We ran DFT (r2SCAN) on rhombohedral Li3InU3Se8 (R-3m) and found that its field gradient Vzz (Li) is 0.03 ×10²¹ V/m², its field gradient Vzz (In) is -1.14 ×10²¹ V/m², its field gradient's asymmetry (In) is 0.00, its quadrupole coupling size (In) is 21.4 MHz and its highest NQR line (In) is 3.56 MHz.

When orthorhombic CaAgIn4 (Cmcm) is calculated with DFT (r2SCAN), the interband ε2 (3 eV) is 11 and the interband ε2 (5 eV) is 3.2.

When tetragonal SrMg2Hf2O7 (I4/mmm) is calculated with hybrid DFT (HSE06), the computed band gap is 5.33 eV.

We ran DFT (r2SCAN) on Cu3O2(PO4) (Cmc21) and found that its mean Bader charge (Cu) is 1.30 e, its mean Bader charge (P) is 3.85 e and its mean Bader charge (O) is -1.29 e.

When La2MgFeO6 (C2/m) is calculated with hybrid DFT (HSE06), the sizes of the largest moments within atomic spheres (Fe) is 3.29 μB and the sizes of the largest moments within atomic spheres (O) is 0.12 μB.

We ran DFT (r2SCAN) on tetragonal CaCoGe3 (I4mm) and found that its interband ε2 (0.5 eV) is 53, its interband ε2 (0.75 eV) is 33, its interband ε2 (1 eV) is 47, its interband ε2 (1.25 eV) is 53, its interband ε2 (1.5 eV) is 23 and its interband ε2 (2 eV) is 21.

We ran r²SCAN+rVV10 on triclinic C6H13N3O2S (P-1) and found that its mean Bader basin volume (C) is 8.4 Å³, its mean Bader basin volume (H) is 5.6 Å³, its mean Bader basin volume (O) is 17.8 Å³, its mean Bader basin volume (N) is 14.3 Å³ and its mean Bader basin volume (S) is 15.0 Å³.

When CaScF5 (Immm) is calculated with DFT (r2SCAN), the hole mass (along c) is 5.0 m_e, the hole mass (along b) is 5.2 m_e and the hole mass (along a) is 14 m_e.